Simulation summary

Q: What does TASK on r2SCAN geometries give for GaSb (F-43m) with Sn on 3.12% of the Sb sites (5.5×10²⁰ cm⁻³) (periodic array of neutral dopants, at the undoped r2SCAN+rVV10 lattice, no spin-orbit coupling) (remark: the same calculation in HSE06 missed its lab check)?
A: The calculated host band gap change from the same number of free holes alone (jellium countercharge, no dopant atoms) is 0.001 eV, the optical gap widening in a charged cell of the undoped host with as many holes and a uniform negative background is 0.505 eV, the optical effective mass of the undoped host with the same number of holes in a jellium background is 0.307 m_e and the unscreened intraband plasma energy ħω_p of the undoped host cell charged with an equal number of holes in jellium is 1.57 eV.

Task: estimate the r2SCAN ΔSCF on r2SCAN+rVV10 geometries result for a surface O atom (bonded to 4 Mg, and to N of the adsorbate; 0.6 Å above the adsorbate-free surface's top heavy atom) beside reacted NF3 (split into FN (on Mg and O) and 2 × F (on Mg)) on pristine MgO(100) (surface coverage 0.71 nm⁻²) (remark: its lab check passed, but had no case like this; other products may be lower; less sure, as electrons probably drifted into a level that the hole pulls down).
Answer: O 1s BE (vs. E_vac of the adsorbate-free surface, one-point calibration to experiment) 539.01 eV, O 1s core-level shift with respect to the substrate line 5.14 eV and final-state (screening) contribution to the O 1s binding energy shift from the substrate line 0.01 eV

Q: What does PBEsol ΔSCF on r2SCAN geometries give for the (Be_Al–H_i) defect complex in AlAs (charge 0, atom: As with 1 Be at 2.23 Å and 3 Al at 2.46 Å, 2.2 Å from the defect) (remark: such values missed their lab check; one k-point can split like atoms by about 0.3 eV)?
A: The binding-energy shift of the As 3d photoemission peak from its position in the defect-free material is -0.11 eV.

Q: What does HSE06 give for the (P_C–Ti_Si) defect complex in 4H-SiC in P6_3mc (4H polytype, charge 0, spin 1/2, on the quasi-cubic site of C and the quasi-cubic site of Si, about Cs symmetry, nucleus: C with 3 Si at 1.83 to 1.84 Å and 1 Ti at 2.04 Å, 2.04 Å from the atom with the most spin, mean of 2 alike) (remark: not fully relaxed)?
A: The smallest-magnitude principal value of the ¹³C hyperfine tensor is -2.92 MHz, the A(¹³C) principal value (second largest in magnitude) is -8.92 MHz, the A(¹³C) principal value (largest in magnitude) is -11.1 MHz and the core-polarization contribution to the ¹³C isotropic hyperfine coupling constant is -0.98 MHz.

Q: What does r²SCAN give for O_i point defect near the interface of a-Al2O3 on a-SiO2 (5.5 Å into the amorphous SiO2 from interface 1, bonded to 2 Si at charge +1, bonded to 2 Si at charge -2, Fermi level at the VBM of amorphous Al2O3, against O2 molecules) (remark: one site in one model; includes a wider rearrangement of the stack; the defect moves or rebonds away from this site; not converged with the cell's size; its depth differs with its charge; not checked against measurements)?
A: The defect formation energy in charge state -2 is 2.11 eV.

Task: estimate the RPBE on r2SCAN geometries result for one impact of a neutral 50 eV Ar atom on rearranged a-Si3N4 + F + NH system (incident at 75° from the normal, on a line that passes 0.80 Å from H 0.7 Å above the top and 1.53 Å from N at the top, slab at 0 K) (remark: not checked against measurements; a longer run might end differently; one trajectory, not a mean; a learned potential made the glass).
Answer: energy of the relaxed post-impact slab and all outgoing species at rest, relative to the initial slab plus the isolated projectile 3.02 eV

Q: What does r2SCAN+rVV10 on rescaled PBEsol geometries give for the solute Sn on the (110) surface of W in Im-3m (unreconstructed, with the step along [1-11], on the vicinal (5 4 -1) surface with terraces 11.6 Å wide, one Sn per 8.2 Å of step, relative to Sn in place of a top-layer W atom in the terrace's middle) (remark: not checked against measurements; the guest largely left this site as it relaxed)?
A: The site energy of the solute embedded in the lower terrace in place of a top-layer tungsten atom at the step foot is 1.56 eV.

Q: What does transition-state theory with Eckart tunneling on ωB97M-V//ωB97X-D3(BJ) give for the gas-phase formation of Ta(PH2)Br4 and HBr from TaBr5 and PH3 by protonolysis (remark: this method missed its lab check on rates)?
A: The log₁₀ reaction probability per collision (100 °C, high-pressure limit) is -16.8, the log₁₀ reaction probability per collision (200 °C, high-pressure limit) is -14.2, the log₁₀ reaction probability per collision (300 °C, high-pressure limit) is -12.4 and the log₁₀ reaction probability per collision (400 °C, high-pressure limit) is -11.2.

Task: estimate the r2SCAN+rVV10//rev-vdW-DF2 result for SiCl4* → SiCl3* + Cl* on the Ni-terminated δ-Ni2Si(100) surface (b < a < c setting) with 7.6 O/nm² preadsorbed (surface cell area 1.05 nm²) (remark: the same calculation in rev-vdW-DF2 missed its lab check on clean surfaces' barriers; the layer has a lower arrangement that the search missed; the surface itself rearranges; counts from the reactant's rearranged layer; may include a further rebuilding of the surface; the clean surface's value is doubtful; it binds differently on the clean surface).
Answer: E_TS(covered) − E_TS(clean), both relative to the gas phase 0.47 eV

Task: estimate the RPBE on r2SCAN geometries result for a Mn_V center in V2N in P-31m (chemical potentials bounded by the elemental phases or spontaneous vacancy formation, competing compounds not considered) (remark: not checked against measurements).
Answer: solution energy of Mn under V-rich conditions, relative to bulk Mn 1.16 eV and solution energy of Mn under N-rich conditions, relative to bulk Mn -0.12 eV

Q: What does PBEsol give for tetragonal P42/nmc HfO2 with Al and Nb substituting 6.25% and 6.25% of the cations, respectively (film constrained in plane to the (001) net of the polar phase, biaxially strained by 0%, own lowest-energy orientation, alloy modeled by one Hf28Al2Nb2O64 SQS) (remark: the same calculation in r2SCAN+rVV10 missed its lab check; the tetragonal cell is distorted, and is tetragonal only on average)?
A: The total energy difference with respect to the Pca2_1 ferroelectric film is 29.9 meV per formula unit.

Q: What does r2SCAN+rVV10 give for the polar Pca2₁ phase of Hf0.5Zr0.5O2 with 6.25 cat.% Ce (uniform switching with polar-spacer interchange, (001) film, ε_biax = +3%, one quasirandom Hf15Zr15Ce2O64 cell) (remark: not checked against measurements; the path passes a structure below both polar states)?
A: The polarization switching barrier is 7.4 meV per formula unit.

Task: estimate the r2SCAN-D4/SMD//B3LYP-D4 result for the aqueous cleavage of the Si-Si bond of SiH2F-SiH3 (a cluster model of silicon) by NH2O⁻ (3 further explicit waters, etchant at 1 mol/L, associative path) (remark: this method missed its lab check; the change with temperature is unreliable; rough, as its top isn't a saddle).
Answer: log10(k_Eyring/s⁻¹) per bond at 80 °C with 1 mol/L etchant 2.3

Q: What does r²SCAN give for interstitial Zn near the interface of amorphous SiO2 on amorphous InGaZnO4 (model 2) (0.7 Å into the amorphous SiO2 from interface 1, bonded to 4 O at charge +2, bonded to 4 O at charge 0, Fermi level at the VBM of amorphous InGaZnO4, against hcp Zn) (remark: one site in one model; not checked against measurements)?
A: The defect formation energy in charge state +1 is -1.46 eV.

Q: What does LAK with a full core hole on r2SCAN geometries give for an O atom (neighbours Ga at 1.93 Å (which has 5 O), Ga at 1.96 Å (4 O), In at 2.10 Å (6 O), In at 2.28 Å (6 O); 3.58 Å from the defect) at an O vacancy (charge +2; the missing O was bonded to 3 Ga; nearest metals Ga at 1.6 Å, Ga at 2.4 Å, Ga at 3.1 Å, In at 3.3 Å and Ga at 3.6 Å) in non-crystalline In-Ga oxide of metal composition In:Ga = 1:5 (broadening of 1 eV, energy axis shifted so the ZnO peak matches experiment) (remark: not checked against measurements; a learned potential made the glass; includes a lasting rearrangement of the glass)?
A: The O K-edge XANES peak height (absolute cross section, peak 1 of 4) is 1.17 Mb, the O K-edge absorption cross section at the 2nd of 4 peaks is 0.77 Mb, the O K-edge absorption cross section at the 3rd of 4 peaks is 0.67 Mb and the O K-edge XAS intensity at the top of peak 4 of 4 (as a cross section) is 0.42 Mb.

Q: What does r²SCAN give for an O atom (bonded to 1 In, 1 Ga and 2 Zn; 3.19 Å from the defect) at an O vacancy holding one H (charge -1; as H on metal; the missing O was bonded to 2 Ga and 1 Zn; nearest metals Ga at 1.5 Å, Ga at 1.7 Å, Zn at 2.1 Å, Zn at 3.2 Å and Zn at 3.4 Å) in a-InGaZnO (In:Ga:Zn = 1:1:2) (remark: not checked against measurements; a learned potential made the glass; metals trap two of the electrons, and in HSE06 such forms are almost never as stable as charge +1; without the cell's charged background, about 0.2 eV higher per unit of positive charge; with the core hole its sign may differ)?
A: The O 1s binding energy shift in the initial-state approximation, relative to the O mean in the pristine film is -0.10 eV and the O 1s BE shift (initial state only, same atom, defective minus pristine) is -0.33 eV.

Q: What does r²SCAN give for a Mo_i center in alpha-Al2O3 (total spin moment of 1 μB in the +5 charge state and 2 μB in the +4 charge state) (remark: the same atoms are lower as another defect; an unsure charge correction; one charge would lose its carrier to a band; this method missed its lab check)?
A: The (5+/4+) level relative to the valence band maximum is -0.10 eV and the (5+/4+) level's depth below the conduction band minimum is 7.25 eV.

Q: What does r2SCAN with half a core hole give for an O atom (neighbours In at 2.13 Å (which has 5 O), In at 2.16 Å (5 O), In at 2.23 Å (6 O), In at 2.27 Å (6 O); 2.84 Å from the defect) at an O vacancy (charge 0; the missing O was bonded to 1 In, 1 Ga and 1 Zn; nearest metals Ga at 1.7 Å, Zn at 1.7 Å, In at 2.2 Å, In at 3.0 Å and Zn at 3.3 Å) in a-InGaZnO (In:Ga:Zn = 2:1:3) (remark: such values missed their lab check; a learned potential made the glass)?
A: The defect-induced shift of the same atom's O K-edge onset is -0.41 eV and the O K-edge XANES centroid shift (same atom, with defect minus without) is -0.30 eV.

Task: estimate the harmonic transition-state theory on r2SCAN+rVV10//rev-vdW-DF2 result for the elementary step SiH3CH3* → SiH2CH3* + H* over Co/Si-terminated CoSi(100) with 20.5 Co adatoms per nm² (surface cell area 1.17 nm²) (remark: the same calculation in rev-vdW-DF2 missed its lab check on clean surfaces' barriers; the energy of spin polarization is rev-vdW-DF2's; an adsorbed state may be short-lived; only an estimate, as no saddle converged; the slab's lower magnetic state isn't used; may be too fast, as any rise to the separated fragments isn't counted).
Answer: lg(k_rev/s⁻¹) at 300 °C, site-normalised, unit coverages 7.1

Task: estimate the r2SCAN on r2SCAN+rVV10 geometries result for a surface O atom (bonded to H and 2 Zn; accepting an H bond from O; 0.2 Å above the adsorbate-free surface's top heavy atom) beside intact adsorbed H2O on hydroxylated wurtzite ZnO(0001) (5.6 bridging OH/nm²) (surface coverage 0.92 nm⁻²) (remark: the slab has an unscreened polarization field; a bond of the surface opens).
Answer: ground-state QTAIM charge of O -1.29 e and Bader charge on O in the core-hole state, including the charge of the hole -0.81 e

Q: What does PBEsol on r2SCAN geometries give for an extra Sn atom in amorphous TiO2 (charge +4, Fermi level at mid-gap, mean over cells' lowest sites) (remark: not checked against measurements; a learned potential made the glass)?
A: The solution energy referenced to bulk Sn is -2.88 eV and the E_sol vs. isolated Sn atom is -6.44 eV.

Q: What does r²SCAN give for SiO2 in P4_2/mnm (rutile type, tensile loading in the [100] direction, transverse and shear stresses relaxed) (remark: past the first instability in r2SCAN)?
A: The true stress in tension at 12.5% strain is 32.0 GPa, the true stress in tension at 15% strain is 34.5 GPa, the true stress in tension at 17.5% strain is 35.7 GPa, the true stress in tension at 20% strain is 36.0 GPa, the true stress in tension at 22.5% strain is 35.3 GPa and the true stress in tension at 25% strain is 34.3 GPa.

Q: What does HISS give for an O vacancy near the interface of orthorhombic Hf0.5Zr0.5O2(100) on amorphous SiO2 (5.9 Å into the orthorhombic Hf0.5Zr0.5O2 from interface 1, total charge +2, reaction: H in the O vacancy + H on a nearby anion → the vacancy + H2) (remark: one path at one site in one model; not checked against measurements)?
A: The E_TS − E_FS is 0.15 eV.

Task: estimate the ωB97M-V/SMD//B3LYP-D4 result for the aqueous oxidation of the Ge-Si bond of Ge(SiH3)(OH)2-SiH3 (a cluster model of SiGe) by HO2⁻ (2 further explicit waters, etchant at 1 mol/L, multistep oxidation) (remark: this method missed its lab check; ωB97M-V's barriers for Ge and SiGe are far above those from measured etch rates).
Answer: gas-phase electronic energy term in the Gibbs free energy barrier ΔG‡ at 25 °C 70.9 kJ/mol, contribution of implicit solvation to the free energy of activation at 25 °C -2.8 kJ/mol, ΔZPE term of the free-energy barrier ΔG‡ at 25 °C -7.8 kJ/mol, ΔH‡_thermal (25 °C, excl. ZPE) 2.3 kJ/mol and entropic barrier −TΔS‡ at 25 °C -3.7 kJ/mol

Q: What does r2SCAN+rVV10 on r2SCAN geometries give for the recoil ejection of Mo from the surface of monolayer of MoS2, with one top S in 16 missing (molybdenum at a depth of 1.55 Å from the slab's highest atom, attached through 6 Mo–S bonds, recoiling perpendicularly outward, 0 K, 1.40 nm² cell) (remark: not checked against measurements)?
A: The unrelaxed removal energy of neutral Mo (all atoms fixed) is 13.94 eV.

In experiments on CdTe (F-43m), the defect level below the conduction band is 26 meV (for Br, donor, halogen on Te site, electron trap depth, transient EBC) and the defect level below the conduction band is 26 meV (for Br, donor, Br on Te site, halogen-compensated semi-insulating, transient EBC drift mobility).
Task: estimate the r2SCAN+rVV10 with HSE06 band edges + a hydrogenic model with r2SCAN's band mass result for a Br_Te center in CdTe (remark: spin-orbit coupling matters here, and is left out; this method missed its lab check).
Answer: (+/0) level relative to the valence band maximum 1.56 eV and (+/0) level's depth below the conduction band minimum 0.01 eV

Q: What does PBEsol on r2SCAN geometries give for Ir migration by the vacancy mechanism in Ti in P63/mmc (on Ti's site, paired with a vacancy of Ti) (remark: not checked against measurements; a lower path may be missing)?
A: The E_m in the (001) plane is 0.95 eV and the highest saddle-point energy for solute jumps, relative to the most stable solute–vacancy pair is 0.96 eV.

Task: estimate the PBEsol on HSE06 geometries result for the (C_O–Ti_In) defect complex in c-In2O3 (charge +2, spin 1/2, on the In site with 6 O at a mean 2.19 Å, about C1 symmetry, nucleus: In with 5 O at 2.13 to 2.22 Å and 1 C at 2.46 Å, 2.46 Å from the atom with the most spin).
Answer: ¹¹⁵In nuclear quadrupole coupling constant 137 MHz and net spin within the atom's Voronoi cell 0.046 electrons

Q: What does r2SCAN on HSE06 geometries give for an Y_Zr center in zircon (ZrSiO4) (charge 0, spin 1/2, about C1 symmetry, nucleus: O with 1 Si at 1.66 Å and 2 Zr at 2.22 to 2.29 Å, 2.32 Å from the atom with the most spin) (remark: the defect's images may have set the spin's place; the sign means little, as η is near 1)?
A: The ¹⁷O C_Q is 3.81 MHz.

Q: What does r²SCAN give for an O atom (bonded to 1 In, 1 Ga and 1 Zn; 3.76 Å from the defect) at interstitial H (charge -1; as a hydroxyl; nearest metals Ga at 2.5 Å, In at 2.6 Å, In at 2.7 Å, In at 3.0 Å and In at 3.2 Å) in a-InGaZnO (In:Ga:Zn = 2:3:1) (remark: such values missed their lab check; a learned potential made the glass; it may ionize in a larger cell; metals trap two of the electrons, and in HSE06 such forms are almost never as stable as charge +1)?
A: The ¹⁷O C_Q is 3.64 MHz and the electric field gradient asymmetry parameter is 0.44.

Q: What does r2SCAN+rVV10 give for the band of the Ge-H stretch of GeH bonded to three Ge (one mode per cell) at the reacting site after the step SiH3CH3(g) → SiH2CH3* + H* (at the two atoms of one dimer (bare Ge and bare Ge)) on clean Ge(001)-2×1 (2.6 nm² cell) (remark: the product may have lower forms)?
A: The wave number (harmonic) is 2040 cm-1, the Morse-estimated fundamental ν_01 is 1958 cm-1 and the harmonic freq. (deuterated, H → D) is 1452 cm-1.

Task: estimate the HSE06 result for an As_In center in InP (charge +1, spin 1/2, about Td symmetry, nucleus: In with 4 P at 2.55 to 2.56 Å, 4.93 Å from the atom with the most spin, mean of 6 alike).
Answer: net spin within the atom's Voronoi cell 0.000 electrons